Simulation summary

Q: What does DFT (r2SCAN) give for rhombohedral Ca₂LaNbO₆ [R3]?
A: The avg. on-site spring constant k of Ca is 141 N/m, the avg. on-site spring constant k of La is 202 N/m, the avg. on-site spring constant k of Nb is 445 N/m and the avg. on-site spring constant k of O is 163 N/m.

Q: What does r²SCAN+rVV10 give for monoclinic (C₆H₈N₄)I₂ [C2/m]?
A: The avg. on-site spring constant k of C is 830 N/m, the avg. on-site spring constant k of H is 235 N/m, the avg. on-site spring constant k of N is 897 N/m and the avg. on-site spring constant k of I is 32 N/m.

Q: What does r²SCAN+U give for monoclinic K₂CrH₂F₈ [P2₁/c]?
A: The avg. on-site spring constant k of K is 39 N/m, the avg. on-site spring constant k of Cr is 615 N/m, the avg. on-site spring constant k of H is 209 N/m and the avg. on-site spring constant k of F is 166 N/m.

Q: What does DFT (r2SCAN) give for tetragonal HfS [I4₁md]?
A: The avg. on-site spring constant k of Hf is 230 N/m and the avg. on-site spring constant k of S is 195 N/m.

Task: estimate the DFT (r2SCAN) result for rhombohedral Cu₃TaTeS₃ [R3m].
Answer: avg. on-site spring constant k of Cu 72 N/m, avg. on-site spring constant k of Ta 407 N/m, avg. on-site spring constant k of Te 139 N/m and avg. on-site spring constant k of S 162 N/m

Q: What does DFT (r2SCAN) give for O3-NaScO₂?
A: The avg. on-site spring constant k of Na is 68 N/m, the avg. on-site spring constant k of Sc is 267 N/m and the avg. on-site spring constant k of O is 169 N/m.

Q: What does DFT (r2SCAN) give for Li10Zn4O9 [P42/nmc]?
A: The avg. on-site spring constant k of Li is 95 N/m, the avg. on-site spring constant k of Zn is 172 N/m and the avg. on-site spring constant k of O is 176 N/m.

Q: What does DFT (r2SCAN) give for Ba3Y(BO3)3 [R-3]?
A: The avg. on-site spring constant k of Ba is 105 N/m, the avg. on-site spring constant k of Y is 240 N/m, the avg. on-site spring constant k of B is 601 N/m and the avg. on-site spring constant k of O is 281 N/m.

Task: estimate the DFT (r2SCAN) result for orthorhombic Cu₂O₃ [Cmmm].
Answer: avg. on-site spring constant k of Cu 322 N/m and avg. on-site spring constant k of O 205 N/m

Q: What does DFT (r2SCAN) give for Sr₂ZnGe₂O₇ melilite?
A: The avg. on-site spring constant k of Sr is 100 N/m, the avg. on-site spring constant k of Zn is 200 N/m, the avg. on-site spring constant k of Ge is 601 N/m and the avg. on-site spring constant k of O is 238 N/m.

Q: What does r²SCAN+rVV10 give for telluronevskite (Bi₃TeSe₂)?
A: The avg. on-site spring constant k of Bi is 82 N/m, the avg. on-site spring constant k of Te is 76 N/m and the avg. on-site spring constant k of Se is 64 N/m.

Q: What does DFT (r2SCAN) give for cubic Ti₇NbN₈ [Fm3̄m]?
A: The avg. on-site spring constant k of Ti is 177 N/m, the avg. on-site spring constant k of Nb is 238 N/m and the avg. on-site spring constant k of N is 234 N/m.

Q: What does DFT (r2SCAN) give for monoclinic Na₂MnCr₂Se₆ [C2/m]?
A: The avg. on-site spring constant k of Na is 28 N/m, the avg. on-site spring constant k of Mn is 165 N/m, the avg. on-site spring constant k of Cr is 161 N/m and the avg. on-site spring constant k of Se is 110 N/m.

Task: estimate the r²SCAN+U result for hexagonal Ca₂Mo₃O₈ [P6₃mc].
Answer: avg. on-site spring constant k of Ca 147 N/m, avg. on-site spring constant k of Mo 405 N/m and avg. on-site spring constant k of O 200 N/m

Task: estimate the r²SCAN+rVV10 result for BiAs3Se6 [P21/m].
Answer: avg. on-site spring constant k of Bi 87 N/m, avg. on-site spring constant k of As 102 N/m and avg. on-site spring constant k of Se 87 N/m

Q: What does DFT (r2SCAN) give for rhombohedral MgZr(BO₃)₂ [R3̄]?
A: The avg. on-site spring constant k of Mg is 138 N/m, the avg. on-site spring constant k of Zr is 337 N/m, the avg. on-site spring constant k of B is 613 N/m and the avg. on-site spring constant k of O is 331 N/m.

Q: What does DFT (r2SCAN) give for tetragonal Ca₂LaAgF₈ [I4/mmm]?
A: The avg. on-site spring constant k of Ag is 62 N/m, the avg. on-site spring constant k of Ca is 121 N/m, the avg. on-site spring constant k of La is 231 N/m and the avg. on-site spring constant k of F is 80 N/m.

Task: estimate the DFT (r2SCAN) result for monoclinic BaPt₄As₆ [C2/c].
Answer: avg. on-site spring constant k of Ba 79 N/m, avg. on-site spring constant k of Pt 208 N/m and avg. on-site spring constant k of As 206 N/m

Q: What does DFT (r2SCAN) give for L21 SmAg₂In?
A: The avg. on-site spring constant k of Sm is 113 N/m, the avg. on-site spring constant k of Ag is 49 N/m and the avg. on-site spring constant k of In is 67 N/m.

Q: What does r²SCAN+U give for orthorhombic CoPdPt₂O₆ [Cmmm]?
A: The avg. on-site spring constant k of Co is 114 N/m, the avg. on-site spring constant k of Pd is 414 N/m, the avg. on-site spring constant k of Pt is 661 N/m and the avg. on-site spring constant k of O is 285 N/m.

Task: estimate the DFT (r2SCAN) result for monoclinic Li₄Sr₃Ge₂N₆ [C2/m].
Answer: avg. on-site spring constant k of Li 80 N/m, avg. on-site spring constant k of Sr 103 N/m, avg. on-site spring constant k of Ge 403 N/m and avg. on-site spring constant k of N 189 N/m

Q: What does r²SCAN+rVV10 give for rhombohedral Tl₃AsS₃ [R3m]?
A: The avg. on-site spring constant k of Tl is 31 N/m, the avg. on-site spring constant k of As is 183 N/m and the avg. on-site spring constant k of S is 86 N/m.

Q: What does DFT (r2SCAN) give for trigonal CaRhTeO₆ [P312]?
A: The avg. on-site spring constant k of Ca is 100 N/m, the avg. on-site spring constant k of Rh is 602 N/m, the avg. on-site spring constant k of Te is 638 N/m and the avg. on-site spring constant k of O is 229 N/m.

Task: estimate the DFT (r2SCAN) result for half-Heusler FeTiTe.
Answer: avg. on-site spring constant k of Fe 215 N/m, avg. on-site spring constant k of Ti 170 N/m and avg. on-site spring constant k of Te 233 N/m